Formula  Case  Theory  Remark  Net s spin on the atom (in its PAW sphere) [electrons]  Net p spin on the atom (in its PAW sphere) [electrons]  Net d spin on the atom (in its PAW sphere) [electrons]
amorphous InGaZnO₄ cooled from the melt at 3 K/ps  Zn atom (neighbours O at 1.92, 1.99, 1.99 and 2.11 Å; H at 1.88 Å; nearest metal Zn at 2.78 Å; 1.88 Å from the defect) at interstitial H (charge 0; as H on metal; nearest metals Zn at 1.8 Å, Zn at 1.9 Å, In at 2.5 Å, Ga at 2.8 Å and Zn at 3.4 Å)  HSE06 on r2SCAN geometries  a learned potential made the glass; the structure isn't a minimum in HSE06; this form is never the stable one in HSE06  -0.009  0.005  0.042